DFT results

According to DFT-PBEsol, HfZr2WN4 (Pmm2, #25) has an E_form of -1.44 eV/atom.
According to hybrid DFT (HSE06), ordered Ba0.25Ca0.75S (Cmmm, #65) has an E_form of -2.24 eV/atom.
According to hybrid DFT (HSE06), Si3Ge2Sn (P3m1, #156) has an E_form of 0.10 eV/atom.
According to SevenNet-0 (machine-learned potential), BaGa2O4 (P6322) has an E_form of -2.24 eV/atom.
At the PET-OMAD-S (machine-learned potential) level, W3Cu (Pm-3n) shows an E_form of 0.27 eV/atom.
At the DFT (r2SCAN) level, InGa3N2As2 (P3m1, #156) shows an E_form of -0.07 eV/atom.
At the DFT-PBEsol level, Co2B (I4/mcm, #140) shows an E_form of -0.31 eV/atom.
At the DFT-PBEsol level, ordered CrSn1.5Ge0.5 (Amm2, #38) (remark: doubtful: it relaxed to a cell whose proportions differ from the given one's by over 8%) shows an E_form of 0.28 eV/atom.
At the DFT-PBEsol level, NiB2 (Pmmn) shows an E_form of -0.02 eV/atom.
According to rVV10, CaThI2Br4 (C2, #5) has an E_form of -2.00 eV/atom.
At the DFT-PBEsol level, Pt3In4 (Cmmm) shows an E_form of -0.42 eV/atom.
At the DFT-PBEsol level, MgRhGa (P-62m) shows an E_form of -0.49 eV/atom.
According to DFT (r2SCAN), CdZn5STe3Se2 (Cm, #8) has an E_form of -0.68 eV/atom.
According to DFT (LDA), costibite (CoSbS) (remark: doubtful: it includes the strain energy of another functional's geometry) has an E_form of -0.53 eV/atom.
At the DFT-PBEsol level, Sc4Sb3S (Cmmm, #65) shows an E_form of -1.19 eV/atom.
At the RPA@PBEsol level, Mn2FeOsSi8 (I4/mmm) (remark: doubtful: it includes the strain energy of another functional's geometry) shows an E_form of -0.22 eV/atom.
According to MACE-MPA-0 (machine-learned potential), LaC8 (P6/mmm) has an E_form of -0.18 eV/atom.
At the AM05 level, MgCdS2 (R3m) shows an E_form of -0.97 eV/atom.
At the DFT (r2SCAN) level, InAl3P2Sb2 (Cm, #8) shows an E_form of -0.41 eV/atom.
At the DFT (r2SCAN) level, BeCuSb (R-3m) shows an E_form of 0.13 eV/atom.
According to MACE-MPA-0 (machine-learned potential), B2 AuMg has an E_form of -0.61 eV/atom.
At the PET-OMat-S (machine-learned potential) level, TlBiS2 (R3m, #160) shows an E_form of -0.41 eV/atom.
According to hybrid DFT (HSE06), CaCl2-type RuO2 (Pnnm) has an E_form of -0.98 eV/atom. In experiments on RuO2 (P42/mnm), the formation enthalpy is -72.8 kcal/mol (298 K).
At the hybrid DFT (HSE06) level, Ca2AgAuO4 (C2/m, #12) shows an E_form of -1.55 eV/atom.
At the DFT (LDA) level, Cs2RbIrH6 (Fm-3m) shows an E_form of -0.50 eV/atom.
At the DFT (r2SCAN) level, BaPdHgIn (R3m, #160) shows an E_form of -0.52 eV/atom.
At the DFT-PBEsol level, CoPt7 (Fm-3m) shows an E_form of -0.02 eV/atom.
According to DFT (r2SCAN), SrZn2Bi2 (P-3m1, #164) has an E_form of -0.41 eV/atom.
According to r2SCAN+rVV10, W2TiMoS8 (Pmm2, #25) has an E_form of -1.09 eV/atom.
At the SOGGA level, ZrTi2TaN4 (R3m, #160) (remark: doubtful: it includes the strain energy of another functional's geometry) shows an E_form of -1.73 eV/atom.
According to DFT-PBEsol, ScCuMnGe2 (I-4m2, #119) has an E_form of -0.38 eV/atom.
According to PBEsol+D3(BJ), KAgCdSeS (P-1, #2) (remark: doubtful: it relaxed to a cell whose proportions differ from the given one's by over 8%) has an E_form of -0.63 eV/atom.